DFT-PBE run on AuAg₉InBi [Amm2] (remark: doubtful: it includes the strain energy of another functional's geometry) finished: excess enthalpy over a mechanical mixture of Cmmm AuAg₉In₂ and Cmmm AuAg₉Bi₂ = 2.806 meV/atom